Calculations on the 2HF-mediated cleavage of the Si–O bond in the SiO_xN_y cluster Si(NH₂)₂(OH)–OSiH₃ in aqueous solution (explicit solvation by 3 extra waters, 1 molar etchant in preassociated form, associative channel) with r2SCAN-D4/SMD//B3LYP-D4 (remark: this method missed its lab check; the change with temperature is unreliable; probably overstates the barrier, as another protonated group would leave first) yield a log10 of the Eyring rate per bond in s⁻¹ (80 °C, 1 mol/L of preassociated etchant) of 0.5. With BEEF-vdW on rev-vdW-DF2 geometries, we obtain for an ordered monolayer of the sulfonic acid C6H6O3S (R-SO3H → RSO3* + ½ H2, R = phenyl) on bare Mo(110) surface (remark: this kind of calculation missed its lab check) a packing density with the lowest energy per molecule (out of 3.58, 4.09 and 4.77) of 4.09 molecules/nm². With PBEsol on HSE06 geometries, we obtain for a substitutional cobalt impurity at the silicon site in sinoite (disilicon dinitride oxide) (charge 0, spin 5/2, about C1 symmetry, nucleus: O with 1 Si at 1.60 Å and 1 Co at 1.78 Å, 1.78 Å from the atom with the most spin) an isotropic ¹⁷O hyperfine coupling a of -16.9 MHz, an axial ¹⁷O hyperfine coupling b (A∥ = a + 2b) of -2.12 MHz, a quadrupole coupling eQVzz/h of ¹⁷O of -3.15 MHz and a net spin on the atom (in its Voronoi cell) of 0.311 electrons. With r2SCAN on r2SCAN+rVV10 geometries, we obtain for a surface O atom (bonded to 2 Ti, and to Al of the adsorbate; level with the adsorbate-free surface's top heavy atom) beside intact adsorbed AlCl3 on clean (101) face of TiO₂ in the anatase structure (surface coverage 0.86 nm⁻²) a Bader charge of O (ground state) of -1.36 e and a Bader charge of O (with the core hole, counting its charge) of -0.84 e. Calculations on grain-boundary Ni in fcc Cu (Σ13 symmetric tilt, plane (431), axis [1̄11]) (solute in place of Cu, solute density per area 1.02 nm⁻²) with r2SCAN (remark: the solute's site lies off the boundary plane) yield a shortest Ni-Cu distance of 2.42 Å, a Bader charge of the Ni solute of -0.09 e and an expansion normal to the boundary, relative to the clean one of -0.02 Å. Calculations on a surface Ti atom (bonded to 5 N, and to N of the adsorbate; 0.2 Å above the adsorbate-free surface's top heavy atom) beside the adsorbed product of the step SiH3(NiPr2) → SiH3* + NiPr2* on pristine TiN (100) facet (surface coverage 0.86 nm⁻²) with r2SCAN+rVV10 (remark: the product may have lower forms) yield a shortest bond length Ti-N of 2.10 Å, a longest bond length Ti-N of 2.37 Å and a bond length Ti-N (to the adsorbate) of 1.95 Å. With r2SCAN, we obtain for a Zn atom (bonded to 4 O; 3.53 Å from the defect) at interstitial H (charge +1; as a hydroxyl; nearest metals Ga at 2.4 Å, Ga at 2.5 Å, Ga at 2.6 Å, Zn at 2.9 Å and Zn at 3.1 Å) in Ga-Zn-O in the amorphous phase (Ga:Zn at. ratio 1:1) (remark: such values missed their lab check; a learned potential made the glass; includes a lasting rearrangement of the glass) a quadrupole coupling C_Q of ⁶⁷Zn of 22.5 MHz and a field-gradient asymmetry η of 0.23. Calculations on the reaction O-AlMe2* + H2O → O-AlMe(OH)* + CH4 (co-reactant's ligand exchange; following O-H* + AlMe3 → O-AlMe2* + CH4; the grafted Al is bonded to one O and one OH of the surface) on a-Ta₂O₅ slab with a surface OH concentration of 4.7 per nm² (slab area 1.27 nm² per cell) with HSE06-D3(BJ)//r2SCAN+rVV10 (remark: one patch of a glass that a learned potential made) yield a calculated gap of the thin slab with its surface states (before the step) of 3.36 eV, a highest occupied level of the slab (before the step, relative to vacuum) of -6.61 eV, a lowest unoccupied level of the slab (before the step, relative to vacuum) of -3.25 eV, a calculated gap of the thin slab with its surface states (after the step, with any gaseous product gone) of 3.95 eV, a highest occupied level of the slab (after the step, with any gaseous product gone, relative to vacuum) of -6.81 eV and a lowest unoccupied level of the slab (after the step, with any gaseous product gone, relative to vacuum) of -2.86 eV. Calculations on N replacing O, plus added F, near the interface of an amorphous SiO₂ layer on amorphous InGaZnO₄ (at a depth of 6.5 Å in amorphous InGaZnO₄ from interface 1) with r2SCAN (remark: one site in one model; includes a wider rearrangement of the stack; a lower state of another sort isn't counted; an unsure charge correction; not checked against measurements) yield a binding energy (positive if bound) relative to a free F atom (charge +5 before and after) of 0.46 eV, a binding energy (positive if bound) relative to a free F atom (Fermi level at the VBM of amorphous InGaZnO4) of 2.80 eV and a binding energy (positive if bound) relative to a free F atom (Fermi level at mid-gap of amorphous InGaZnO4) of 3.56 eV. Calculations on a substitutional mercury impurity at the aluminum site in corundum (alumina) (charge 0, spin 1/2, about C1 symmetry, nucleus: O with 3 Al at 1.87 to 2.02 Å and 1 Hg at 2.20 Å, with the most spin) with r2SCAN on HSE06 geometries yield a quadrupole coupling eQVzz/h of ¹⁷O of -3.97 MHz and a net spin on the atom (in its Voronoi cell) of 0.229 electrons. With r2SCAN+rVV10, we obtain for the band of the bend of NH bonded to two Si (2 modes per cell) at the reacting site before the step N-H* + SiCl4 → N-SiCl3* + HCl on β-Si₃N₄(0001) with NH₂ and NH coverages of 6.0 and 6.0 nm⁻² (supercell cross-section 1.5 nm²) (remark: such values missed their lab check in r2SCAN+rVV10) a harmonic wavenumber of the band's lowest mode of 1206 cm-1, a harmonic wavenumber of the band's highest mode of 1220 cm-1, a harmonic wavenumber (as seen by a field normal to the surface) of 1220 cm-1 and a harmonic wavenumber (as seen by a field parallel to the surface) of 1210 cm-1. With PBEsol on HSE06 geometries, we obtain for a complex of a gallium antisite on the arsenic site and a gallium antisite on the arsenic site in gallium arsenide (GaAs) (charge -1, spin 1/2, about C1 symmetry, nucleus: As with 4 Ga at 2.45 to 2.49 Å, 4.14 Å from the atom with the most spin) (remark: sensitive to the k-mesh; the sign means little, as η is near 1) a quadrupole coupling eQVzz/h of ⁷⁵As of -18.1 MHz. With RPBE on r2SCAN+rVV10 geometries, we obtain for a Pca2_1 Hf₀.₅Zr₀.₅O₂(001) ferroelectric capacitor with Si-terminated CoSi₂(001) electrodes under short-circuit boundary conditions (cation-ordered alloy, 8 cation planes thick, fluorite-structured CoSi₂ coherently strained to the film, sharp interfaces, no domain walls, polarization with respect to cubic fluorite) (remark: not checked against measurements; the electrode is strained by up to 5.1%) an out-of-plane electric field in the film (negative if it opposes the polarization) of -0.1 MV/cm. With RPBE on r2SCAN geometries, we obtain for Ir dissolved in trimolybdenum silicide (Mo₃Si) (space group Pm3̄n, No. 223) (chemical potentials bounded by the elemental phases or spontaneous vacancy formation, competing compounds not considered) (remark: not checked against measurements) an equilibrium activation energy of diffusion as an interstitial, from its most stable site (Mo-rich) of 6.96 eV and an equilibrium activation energy of diffusion as an interstitial, from its most stable site (Si-rich) of 6.32 eV. With r2SCAN+rVV10, we obtain for the band of the Hf-Cl stretch of Cl bonded to Hf (2 modes per cell) at the reacting site after the step O-HfCl3* + H2Se → O-HfCl2(SeH)* + HCl (earlier: HfCl4 binds at O-H and loses Cl as HCl) on α-cristobalite SiO2(101) with 4.9 single silanols per nm² (1.6 nm² cell) (remark: such values missed their lab check in r2SCAN+rVV10; the product may have lower forms; less sure, as it couples to atoms that were held) a harmonic wavenumber (intensity-weighted mean) of 359 cm-1 and a harmonic wavenumber with D in place of H of 358 cm-1. Calculations on an O atom (neighbours Ga at 1.80 Å (which has 4 O), In at 2.13 Å (5 O), In at 2.20 Å (5 O); 2.74 Å from the defect) at an O vacancy (charge 0; the missing O was bonded to 2 In and 2 Ga; nearest metals Ga at 1.8 Å, In at 1.9 Å, Ga at 2.4 Å, In at 2.6 Å and Ga at 3.4 Å) in reduced-density amorphous InGaZnO₄ (ρ = 5.53 g cm⁻³) with HSE06 on r2SCAN geometries (remark: such values missed their lab check; a learned potential made the glass; the sign means little, as η is near 1) yield a quadrupole coupling C_Q of ¹⁷O of 5.75 MHz and a field-gradient asymmetry η of 0.86.